First-principles data

[rev-vdW-DF2] surface-bound PtF2 on PtSi (011) in the b < a < c axis setting, Si-terminated (remark: some starts fell apart, so it may be short-lived): shortest bond from adsorbate Pt to surface Si = 2.35 Å, shortest bond from adsorbate Pt to surface Pt = 3.02 Å, longest Pt-F bond length within the adsorbate = 1.99 Å